amorphous In-Ga oxide (In:Ga = 1:5), O atom (bonded to 3 Ga; 2.69 Å from the defect) at interstitial H (charge -1; as a hydroxyl; nearest metals Ga at 2.2 Å, Ga at 2.3 Å, Ga at 2.3 Å, Ga at 2.6 Å and Ga at 2.7 Å)
functional: LAK on r²SCAN geometries
remark: such values missed their lab check; a learned potential made the glass; metals trap two of the electrons, and in HSE06 such forms are almost never as stable as charge +1; includes a lasting rearrangement of the glass
¹⁷O quadrupolar coupling constant C_Q: 5.65 MHz

amorphous In-Ga-Zn oxide (In:Ga:Zn = 3:1:1), O atom (bonded to 1 In, 1 Ga and 2 Zn; 2.98 Å from the defect) at an O vacancy with one H 3.6 Å away (charge -1; as H on metal; the missing O was bonded to 3 In; the metals nearest to the vacant site are Ga at 1.7 Å, In at 1.7 Å, In at 2.3 Å, In at 3.1 Å and In at 3.1 Å)
functional: HSE06 on r²SCAN geometries
remark: such values missed their lab check; a learned potential made the glass; it may ionize in a larger cell; metals trap two of the electrons, and in HSE06 such forms are almost never as stable as charge +1
¹⁷O quadrupolar coupling constant C_Q: -2.44 MHz

amorphous Ga-Zn oxide (Ga:Zn = 2:1), O atom (bonded to 2 Ga and 1 Zn; 3.00 Å from the defect) at an O vacancy (charge 0; the missing O was bonded to 2 Ga and 1 Zn; nearest metals Ga at 1.7 Å, Zn at 1.7 Å, Ga at 2.4 Å, Ga at 3.2 Å and Ga at 3.5 Å)
functional: HSE06 on r²SCAN geometries
remark: such values missed their lab check; a learned potential made the glass
¹⁷O quadrupolar coupling constant C_Q: 4.41 MHz

amorphous In-Ga-Zn-O (In:Ga:Zn = 10:1:1), O atom (bonded to 3 In; 3.15 Å from the defect) at an O vacancy (charge +2; the missing O was bonded to 3 In and 1 Ga; nearest metals Ga at 2.0 Å, In at 2.3 Å, In at 2.4 Å, In at 2.9 Å and In at 3.5 Å)
functional: r²SCAN
remark: such values missed their lab check; a learned potential made the glass; includes a lasting rearrangement of the glass
¹⁷O quadrupolar coupling constant C_Q: 5.38 MHz
asymmetry parameter of the nuclear quadrupole interaction: 0.52

amorphous In-Ga-Zn oxide (In:Ga:Zn = 1:3:2), O atom (bonded to 3 Ga; 3.10 Å from the defect) at an O vacancy holding one H (charge +1; as H on metal; the missing O was bonded to 3 Ga; nearest metals Ga at 1.8 Å, Ga at 1.8 Å, Ga at 3.3 Å, Ga at 3.4 Å and Ga at 3.4 Å)
functional: r²SCAN
remark: such values missed their lab check; a learned potential made the glass
¹⁷O quadrupolar coupling constant C_Q: -5.37 MHz
asymmetry parameter of the nuclear quadrupole interaction: 0.65

amorphous Ga-Zn oxide (Ga:Zn = 5:1), O atom (bonded to 2 Ga and 1 Zn; 3.16 Å from the defect) at interstitial H (charge +1; as a hydroxyl; nearest metals Ga at 2.4 Å, Ga at 2.4 Å, Ga at 2.5 Å, Ga at 2.9 Å and Zn at 3.1 Å)
functional: LAK on r²SCAN geometries
remark: such values missed their lab check; a learned potential made the glass
¹⁷O quadrupolar coupling constant C_Q: 5.12 MHz

amorphous In-Ga-Zn oxide (In:Ga:Zn = 2:1:3), O atom (bonded to 1 Ga and 3 Zn; 2.15 Å from the defect) at an O vacancy (charge +2; the missing O was bonded to 2 Ga and 1 Zn; nearest metals Ga at 1.4 Å, Zn at 2.2 Å, Ga at 2.5 Å, Zn at 2.7 Å and Zn at 2.8 Å)
functional: r²SCAN
remark: such values missed their lab check; a learned potential made the glass; includes a lasting rearrangement of the glass
¹⁷O quadrupolar coupling constant C_Q: 3.02 MHz
asymmetry parameter of the nuclear quadrupole interaction: 0.71

amorphous InGaO_x (In/Ga = 3/1), O atom (bonded to 2 In and 1 Ga; 2.15 Å from the defect) at an O vacancy holding one H (charge +1; as H on metal; the missing O was bonded to 2 In and 2 Ga; nearest metals Ga at 1.9 Å, In at 2.3 Å, Ga at 2.4 Å, In at 2.5 Å and Ga at 3.4 Å)
functional: HSE06 on r²SCAN geometries
remark: such values missed their lab check; a learned potential made the glass; the structure isn't a minimum in HSE06; includes a lasting rearrangement of the glass
¹⁷O quadrupolar coupling constant C_Q: 6.87 MHz

amorphous GaZnO_x (Ga/Zn = 1/1), O atom (bonded to 1 Ga and 2 Zn; to 2 Ga and 2 Zn without the defect; 2.98 Å from the defect) at an O vacancy holding two H (charge +2; as one H on metal and a hydroxyl; the missing O was bonded to 2 Ga and 1 Zn; nearest metals Ga at 1.9 Å, Ga at 1.9 Å, Ga at 3.5 Å, Zn at 3.8 Å and Ga at 3.8 Å)
functional: LAK on r²SCAN geometries
remark: such values missed their lab check; a learned potential made the glass; includes a lasting rearrangement of the glass
¹⁷O quadrupolar coupling constant C_Q: -4.23 MHz

amorphous In-Ga-Zn-O (In:Ga:Zn = 5:1:6), O atom (bonded to 1 Ga and 2 Zn at 1.82 to 1.94 Å), quenched, defect-free, sample ID 6
functional: r²SCAN
remark: such values missed their lab check; a learned potential made the glass
¹⁷O quadrupolar coupling constant C_Q: 3.06 MHz
asymmetry parameter of the nuclear quadrupole interaction: 0.84

amorphous In-Ga oxide (In:Ga = 1:1), O atom (bonded to 2 In and 1 Ga; 3.83 Å from the defect) at interstitial H (charge -1; as H on metal; nearest metals Ga at 1.8 Å, In at 1.9 Å, In at 3.0 Å, In at 3.6 Å and In at 3.7 Å)
functional: HSE06 on r²SCAN geometries
remark: such values missed their lab check; a learned potential made the glass; usually not the lowest form at this charge; includes a lasting rearrangement of the glass
¹⁷O quadrupolar coupling constant C_Q: -2.67 MHz

amorphous In-Ga-Zn oxide (In:Ga:Zn = 1:4:1), O atom (bonded to 3 Ga at 1.81 to 2.08 Å), defect-free, quenched sample 6
functional: HSE06 on r²SCAN geometries
remark: such values missed their lab check; a learned potential made the glass
¹⁷O quadrupolar coupling constant C_Q: 5.34 MHz

amorphous In-Ga-Zn oxide (In:Ga:Zn = 1:1:4), O atom (bonded to 1 In and 3 Zn; 2.73 Å from the defect) at an O vacancy holding one H (charge -1; as H on metal; the missing O was bonded to 1 In and 3 Zn; nearest metals Zn at 1.7 Å, Zn at 1.9 Å, Zn at 2.0 Å, In at 2.4 Å and Zn at 3.6 Å)
functional: LAK on r²SCAN geometries
remark: such values missed their lab check; a learned potential made the glass; it may ionize in a larger cell; metals trap two of the electrons, and in HSE06 such forms are almost never as stable as charge +1; includes a lasting rearrangement of the glass
¹⁷O quadrupolar coupling constant C_Q: 3.64 MHz

amorphous In-Ga-Zn oxide (In:Ga:Zn = 1:2:1), O atom (bonded to 3 Ga; 3.80 Å from the defect) at interstitial H (charge -1; as a hydroxyl; nearest metals Ga at 2.2 Å, Zn at 2.4 Å, Zn at 2.5 Å, Ga at 2.5 Å and Zn at 2.6 Å)
functional: HSE06 on r²SCAN geometries
remark: such values missed their lab check; a learned potential made the glass; metals trap two of the electrons, and in HSE06 such forms are almost never as stable as charge +1; includes a lasting rearrangement of the glass
¹⁷O quadrupolar coupling constant C_Q: 6.16 MHz

amorphous In-Ga-Zn oxide (In:Ga:Zn = 2:3:1), O atom (bonded to 1 In, 1 Ga and 1 Zn; 2.13 Å from the defect) at an O vacancy holding two H (charge +2; as one H on metal and a hydroxyl; the missing O was bonded to 2 In and 1 Ga; nearest metals Ga at 1.8 Å, In at 2.1 Å, In at 2.5 Å, Ga at 2.9 Å and Zn at 3.1 Å)
functional: LAK on r²SCAN geometries
remark: such values missed their lab check; a learned potential made the glass
¹⁷O quadrupolar coupling constant C_Q: -4.67 MHz

amorphous InZnO_x (In/Zn = 1/3), O atom (bonded to 1 In and 4 Zn; 3.37 Å from the defect) at an O vacancy (charge +2; the missing O was bonded to 4 Zn; nearest metals Zn at 1.9 Å, Zn at 2.1 Å, Zn at 2.4 Å, Zn at 2.9 Å and Zn at 2.9 Å)
functional: r²SCAN
remark: such values missed their lab check; a learned potential made the glass
¹⁷O quadrupolar coupling constant C_Q: 1.27 MHz
asymmetry parameter of the nuclear quadrupole interaction: 0.33